Computed values

According to r2SCAN meta-GGA, NiMn3Sc2 (C2/m) has a calculated bandgap of 0.0 eV. At the r2SCAN meta-GGA level, AlZnScGe2 (P3m1) shows an average Bader charge of Sc of 1.59 e, an average Bader charge of Zn of 0.23 e, an average Bader charge of Al of 1.82 e and an average Bader charge of Ge of -1.82 e. At the r2SCAN meta-GGA level, AuIr2Ti3 (P4/mmm) shows a reflectance at a wavelength of 450 nm of 51 %, a reflectance at a wavelength of 550 nm of 55 %, a reflectance at a wavelength of 633 nm of 51 % and a reflectance at a wavelength of 650 nm of 52 %. At the r2SCAN meta-GGA level, Sn5Cu2La4 (C2/m) shows a copper electric field gradient (Vzz) of 1.53 ×10²¹ V/m², an electric field gradient asymmetry η at the copper nucleus of 0.22, an unsigned quadrupole coupling constant (QCC) of Cu of 8.16 MHz and a highest zero-field quadrupole resonance frequency of the Cu nuclei of 4.11 MHz. According to r2SCAN meta-GGA, SnIn3Pt2Sr2 (Cm) has a stiffness matrix element C44 of 57.5 GPa, a stiffness matrix element C55 of 30.0 GPa, a stiffness matrix element C66 of 28.5 GPa, a stiffness matrix element C15 of -0.2 GPa, a stiffness matrix element C25 of 1.6 GPa and a stiffness matrix element C35 of -1.2 GPa. According to r2SCAN meta-GGA, Al4RhLaGe2 (P4/mmm) (remark: metallic, and in good metals electrons carry most of the heat) has a bulk-to-shear modulus ratio of 1.94, a longitudinal elastic wave velocity (vl) of 5.54 km/s, a transverse elastic wave velocity vt of 3.06 km/s, a vm of 3.41 km/s, a TD of 383 K and an amorphous limit of the lattice thermal conductivity of 0.92 W m⁻¹ K⁻¹. According to r²SCAN+U shifted to the HSE06 gap, CrCoCuF6 (P-31c) has a long-wavelength limit of the optical refractive index n∞ of 1.83, an electronic part of the relative permittivity (εel) of 3.35, a refractive index at 589 nm of 2.16, an optical anisotropy Δn in the long-wavelength limit of 0.006, a birefringence Δn at 589 nm of 0.045 and an absorption threshold for vertical transitions at α = 1 μm⁻¹ of 2.44 eV. According to r2SCAN meta-GGA, SnCu2SeS2 (Cmc21) has a n(Cu 3d) per atom summed over filled states of 9.7, a DOS-weighted average of E − EF over occupied Cu 3d states of -2.18 eV, a n(Sn 5s) per atom summed over filled states of 1.3, a DOS-weighted average of E − EF over occupied Sn 5s states of -8.98 eV, a n(Sn 5p) per atom summed over filled states of 2.0 and a n(Se 4p) per atom summed over filled states of 4.6. According to r²SCAN+rVV10, BeTe (beryllium telluride) (P-3m1) has an energy spacing of the two uppermost valence bands of 0.00 eV. According to r2SCAN meta-GGA, Ga3Cu2Mg3 (Cmcm) has a ρλ product along the least favorable axis of 17.8 ×10⁻¹⁶ Ω m². At the r2SCAN meta-GGA level, Zn2TaHf3 (P4/mmm) shows a ρλ product along the least favorable axis of 58.6 ×10⁻¹⁶ Ω m². According to r2SCAN meta-GGA, Ti2PtGa (P4/mmm) has a fractional change in magnetic moment per fractional change in volume of 0.87 and an inverse volume compressibility of 159 GPa. According to HSE06 hybrid DFT, MnSrOSe (P21/m) has a calculated bandgap of 3.0 eV. At the r²SCAN+rVV10 level, PtBaAs2 (P2/m) shows a N(EF) with SOC of 0.11 per eV per atom. According to r2SCAN meta-GGA, Mo2TaB2 (P4/mbm) has an interband part of Im ε(ω) at a photon energy of 3 eV of 19 and an interband part of Im ε(ω) at a photon energy of 5 eV of 13. According to r2SCAN meta-GGA, CaAuZn4 (Cmcm) has an interband part of Im ε(ω) at a photon energy of 0.5 eV of 148, an interband part of Im ε(ω) at a photon energy of 0.75 eV of 72, an interband part of Im ε(ω) at a photon energy of 1 eV of 43, an interband part of Im ε(ω) at a photon energy of 1.25 eV of 33, an interband part of Im ε(ω) at a photon energy of 1.5 eV of 24 and an interband part of Im ε(ω) at a photon energy of 2 eV of 13.